First-principles data

Crystal	Symmetry	Case	Theory	Remark	Result	experiment
Al3PSb2	P3m1	on the lattice of Ga3PSb2	PBEsol	doubtful: the gap is so narrow that the bands may be crossed or inverted	calculated smallest direct gap 0.039 eV	-
Ge5Sn3	P-4m2	-	r²SCAN	-	lowest optical phonon at the zone centre (negative if imaginary) 39.99 cm⁻¹; mean lattice thermal conductivity at 300 K 14.56 W/(m K); lattice thermal conductivity across the c axis at 300 K 16.53 W/(m K); mean lattice thermal conductivity at 300 K with a single isotope of each element 15.53 W/(m K)	-
Au₂Se	P-3m1	-	PBEsol	-	lowest optical phonon at the zone centre (negative if imaginary) 99.10 cm⁻¹	-
TiNi	Pnma	-	PET-OMat-S (machine-learned potential)	-	formation energy -0.41 eV per atom	TiNi (B2, Pm-3m): formation enthalpy = -67.7 kJ/mol (298.15 K, calorimetry)
TiCoRhCu	F-43m	-	PBEsol	-	formation energy -0.31 eV per atom	-
Fe2Rh6Al3Ga	I4mm	-	PET-OMat-S (machine-learned potential)	-	transverse speed of sound in a polycrystal 3.079 km/s; elastic Debye temperature 429.0 K	-
RbNaBr₂	R-3m	-	r²SCAN	-	static dielectric constant 5.7	-
RbSnSb	P3m1	-	PET-OMAD-S (machine-learned potential)	without LO-TO splitting	highest zone-center phonon frequency 160 cm⁻¹	-
Pd₂AgZn	Fm-3m	at p = 12 GPa	BEEF-vdW	-	lowest optical phonon at the zone centre (negative if imaginary) 158.1 cm⁻¹	-
ScHfP2	R-3m	-	PBEsol	-	resistivity times mean free path, ρλ (mean over directions) 12.50 10⁻¹⁶ Ω m²; resistivity times mean free path, ρλ (in the basal plane) 12.08 10⁻¹⁶ Ω m²; resistivity times mean free path, ρλ (along c) 13.44 10⁻¹⁶ Ω m²; Poisson's ratio (Hill average) 0.239; longitudinal speed of sound in a polycrystal 5.904 km/s; transverse speed of sound in a polycrystal 3.458 km/s	-
WMoS4	P-6m2	-1% uniaxial strain along [11-20]	r2SCAN+D3(BJ)	without LO-TO splitting	highest zone-center phonon frequency 476 cm⁻¹	-
TaVIr₂O₈	Immm	biaxially strained by +1% in the (001) plane	optB88-vdW	-	net magnetic moment 0.08 μB per atom	-